Simulation summary

LDA gives Zn4MgS5 (space group R3m, rhombohedral) (P = 16 GPa) an electron effective mass of 0.41 m0. revTPSS predicts that BiLiO3 (space group R-3c, rhombohedral) (P = 2.5 GPa) has an electron effective mass of 0.49 m0.